DFT results

Calculations on a suspended 0.57 nm diameter [110]-oriented nanowire of TiN (titanium mononitride) [Fm-3m] (8 atoms per repeat, as Ti4N4) with RPBE on rescaled r²SCAN geometries (remark: not checked against measurements) yield an excess energy over the bulk crystal (0 K) of 0.934 eV/atom and an excess energy per nominal surface area (0 K) of 2.20 J/m².
Calculations on a self-supporting film (orientation (111), thickness 0.66 nm) of ZrN (zirconium mononitride) [Fm-3m] (5 atomic layers, both faces Zr-terminated) with DFT-r2SCAN (remark: not checked against measurements; magnetic here, unlike the bulk, perhaps spuriously) yield an excess energy over the bulk crystal (0 K, surplus atoms referred to Zr metal) of 0.426 eV/atom and an excess energy per nominal surface area (0 K, surplus atoms referred to Zr metal) of 1.88 J/m².
With DFT-r2SCAN, we obtain for a free-standing 2.11 nm diameter [111] nanowire of Mo [Im-3m] (61 atoms per repeat) (remark: not checked against measurements) an excess energy over the bulk crystal (0 K) of 0.590 eV/atom and an excess energy per nominal surface area (0 K) of 3.18 J/m².
With DFT-r2SCAN, we obtain for a self-supporting film (orientation (001), thickness 1.07 nm) of TiSi$_{2}$ (titanium disilicide) [Fddd] (with a the shortest axis and c the longest, 5 atomic layers) (remark: not checked against measurements; magnetic here, unlike the bulk, perhaps spuriously) an excess energy over the bulk crystal (0 K) of 0.329 eV/atom and an excess energy per nominal surface area (0 K) of 2.01 J/m².
Calculations on a free-standing 0.45 nm diameter [0001] nanowire of Co [P63/mmc] (6 atoms per repeat) with DFT-PBEsol (remark: not checked against measurements) yield an excess energy over the bulk crystal (0 K) of 1.767 eV/atom and an excess energy per nominal surface area (0 K) of 3.06 J/m².
With PBEsol on rescaled r²SCAN geometries, we obtain for a self-supporting film (orientation (100), thickness 1.86 nm) of NiAl (nickel monoaluminide) [Pm-3m] (13 atomic layers, both faces Al-terminated) (remark: not checked against measurements) an excess energy over the bulk crystal (0 K, surplus atoms referred to Al metal) of 0.119 eV/atom and an excess energy per nominal surface area (0 K, surplus atoms referred to Al metal) of 1.51 J/m².
Calculations on a suspended 0.45 nm diameter [110]-oriented nanowire of Nb (niobium metal) [Im-3m] (4 atoms per repeat) with RPBE on rescaled r²SCAN geometries (remark: not checked against measurements; run without spin, though it may be magnetic) yield an excess energy over the bulk crystal (0 K) of 2.292 eV/atom and an excess energy per nominal surface area (0 K) of 2.21 J/m².
With PBEsol on rescaled r²SCAN geometries, we obtain for a free-standing 1.19 nm thick (111) film of Au [Fm-3m] (5 atomic layers) (remark: not checked against measurements) an excess energy over the bulk crystal (0 K) of 0.177 eV/atom and an excess energy per nominal surface area (0 K) of 0.98 J/m².
Calculations on a free-standing 0.82 nm diameter [110] nanowire of Ir [Fm-3m] (10 atoms per repeat) with DFT-r2SCAN (remark: not checked against measurements; magnetic here, unlike the bulk, perhaps spuriously) yield an excess energy over the bulk crystal (0 K) of 1.390 eV/atom and an excess energy per nominal surface area (0 K) of 3.18 J/m².
Calculations on a free-standing 0.43 nm thick (100) film of Mo2N [I41/amd] (2 atomic layers) with PBEsol on rescaled r²SCAN geometries (remark: not checked against measurements) yield an excess energy over the bulk crystal (0 K) of 0.752 eV/atom and an excess energy per nominal surface area (0 K) of 2.17 J/m².
Calculations on a free-standing 1.86 nm thick (111) film of NiSi2 [Fm-3m] (18 atomic layers, both faces Si-terminated and cut 0.78 Å above the next Ni layer) with DFT-r2SCAN (remark: not checked against measurements) yield an excess energy over the bulk crystal (0 K) of 0.100 eV/atom and an excess energy per nominal surface area (0 K) of 1.15 J/m².
With DFT-r2SCAN, we obtain for a suspended 1.72 nm diameter [001]-oriented nanowire of CuAl$_{2}$ (copper dialuminide) [I4/mcm] (78 atoms per repeat, as Al52Cu26) (remark: not checked against measurements) an excess energy over the bulk crystal (0 K) of 0.296 eV/atom and an excess energy per nominal surface area (0 K) of 1.42 J/m².
Calculations on a free-standing 0.74 nm thick (100) film of RhAl [Pm-3m] (5 atomic layers, both faces Al-terminated) with PBEsol on rescaled r²SCAN geometries (remark: not checked against measurements) yield an excess energy over the bulk crystal (0 K, surplus atoms referred to Al metal) of 0.377 eV/atom and an excess energy per nominal surface area (0 K, surplus atoms referred to Al metal) of 1.71 J/m².
With PBEsol on rescaled r²SCAN geometries, we obtain for a self-supporting film (orientation (111), thickness 1.23 nm) of CoSi$_{2}$ (cobalt disilicide) [Fm-3m] (12 atomic layers, both faces Si-terminated and cut 0.77 Å above the next Co layer) (remark: not checked against measurements) an excess energy over the bulk crystal (0 K) of 0.220 eV/atom and an excess energy per nominal surface area (0 K) of 1.73 J/m².
Calculations on a free-standing 0.59 nm diameter [0001] nanowire of MoP [P-6m2] (6 atoms per repeat, as Mo3P3) with RPBE on rescaled r²SCAN geometries (remark: not checked against measurements) yield an excess energy over the bulk crystal (0 K) of 0.940 eV/atom and an excess energy per nominal surface area (0 K) of 1.52 J/m².
With DFT-r2SCAN, we obtain for a free-standing 2.99 nm thick (111) film of Al [Fm-3m] (13 atomic layers) (remark: not checked against measurements) an excess energy over the bulk crystal (0 K) of 0.061 eV/atom and an excess energy per nominal surface area (0 K) of 0.92 J/m².